When Rb4HCl3 [Cmmm, #65] is calculated with LDA, the mean electron mass is 0.82 electron masses.

When Mg2Cd2Zn2Te5Se [C2, #5] is calculated with r2SCAN, the mean electronic relative permittivity is 6.521 and the long-wavelength refractive index (mean over directions) is 2.554.

When Sc2InAl2N5 [R-3m, #166] is calculated with r2SCAN, the mean electron mass is 0.47 electron masses.

When ZrPt2S2Se4 [C2/m, #12] is calculated with HSE06+D3(BJ), the calculated band gap is 0.85 eV.

When HfZrPtS6 [P3m1, #156] ((0001) biaxial strain, ε = +1.5%) is calculated with r²SCAN+D3(BJ), the strain normal to the (0001) plane is -1.025 %.

When L12 Ni3Ge is calculated with LDA+SOC (remark: doubtful: the average over energy may be far from the value at the Fermi level itself, and can even change the other way), the density of states within about 0.2 eV of the Fermi level is 0.596 states/eV per atom.

We ran r2SCAN on Sc2YAl2N5 [R3m, #160] ((0001) biaxial strain, ε = +3%) (remark: without LO-TO splitting) and found that its top optical phonon is 680 cm⁻¹.

We ran PBEsol on KTlIn2Cl4 [P2/m] and found that its mean electronic relative permittivity is 4.412 and its long-wavelength refractive index (mean over directions) is 2.101.